Calculated properties

trigonal ZnMgEuN<sub>2</sub> (#156) | DFT-r2SCAN | formation energy per atom -0.72 eV atom⁻¹